Simulation summary

Compound  Space group  System  Functional  Remark  E_form [eV per atom]  observed
Sn₂CuAs₃  Cc  -  HSE06  doubtful: it includes the strain energy of another functional's geometry  -0.1  -
In₂MgSeSTe₂  P1  P1 chemical order, 50% hetero-pairs  r²SCAN  -  -0.8  -
Ni₄PdCo₂Pt  Pmmm  -  OFR2  doubtful: it includes the strain energy of another functional's geometry  0.0  -
CdCs₂Te₂  Ibam  -  SevenNet-0+D3(BJ) (machine-learned potential)  -  -0.9  -
Mo₃Ta₂C₂N₃  P3m1  -  PBEsol  -  -0.7  -
CrRh2S4  Fd-3m  -  LDA  doubtful: it includes the strain energy of another functional's geometry  -0.6  -
Hf2MgSi2  Immm  -  r²SCAN  -  -0.6  -
CaSbSe2F  P4/nmm  -  r²SCAN+D3(BJ)  -  -1.9  -
Y2SnGeO7  Cm  -  PBEsol  -  -2.6  -
Li2GeF6  R3  -  PBEsol  -  -2.7  -
PbTiAs2O8  C2/m  -  SCAN  doubtful: it includes the strain energy of another functional's geometry  -1.9  -
HfTi3Mo2Ge4  Amm2  -  PET-OMat-S (machine-learned potential)  -  -0.6  -
Pt₈Fe  I4/mmm  -  SevenNet-l3i5 (machine-learned potential)  -  -0.1  -
GaHg₂NaO₄  I-42m  -  LDA  -  -1.2  -
WMnAg₂O₆  R3  -  mBEEF  doubtful: it includes the strain energy of another functional's geometry  -1.6  -
CuAu₃  Pmmn  -  r²SCAN  -  0.0  CuAu3 (phase not stated): formation enthalpy -16.1 kJ/mol (298 K)